hexagonal BaPt3Al2 in P6/mmm by r2SCAN => CIELAB lightness 85, redness (a*) -2, colour coordinate b* 9, chroma in the CIE L*a*b* colour space 10
monoclinic MnH2CPO6 in C2/m by r²SCAN + spin-orbit coupling => magnetocrystalline anisotropy K 0.12 MJ/m³, magnetocrystalline anisotropy energy 0.087 meV per magnetic atom
tetragonal SrAu3Sn in I4mm by r2SCAN => unscreened plasma energy of the conduction electrons 4.14 eV, smallest principal Drude plasma energy ħω_p 3.70 eV, lowest plasmon frequency 8.40 eV, LSPR quality factor −ε′/ε″ (λ = 633 nm) 0.55, solar absorptivity of the opaque material 36 %, fraction of daylight transmitted by a 10-nm-thick film 24 %
Co4Al3Si in P4/mmm by r2SCAN => average Bader volume per Co atom 15.9 Å^3, average Bader volume per Al atom 4.9 Å^3, average Bader volume per Si atom 10.5 Å^3